Computed values

r2SCAN+rVV10 predicts that CH2O2·HF in Pnma has an E_form of -1.16 eV atom⁻¹.
r2SCAN+U gives SrAg3Ni4O12 in Im-3 an average partial charge on silver by Bader partitioning of 1.28 e, an average partial charge on strontium by Bader partitioning of 1.62 e, an average partial charge on nickel by Bader partitioning of 1.49 e and an average partial charge on oxygen by Bader partitioning of -0.95 e.
r²SCAN predicts that Cu6InAl6 in Immm has a C_abs/V of a small sphere in water (400–700 nm) of 9.4 μm²/μm³ and a C_abs/V of a small sphere in water (700–1350 nm) of 2.8 μm²/μm³.
r²SCAN gives o-MoRuP a log-log slope of magnetic moment versus volume of 2.61 and an inverse volume compressibility of 276 GPa.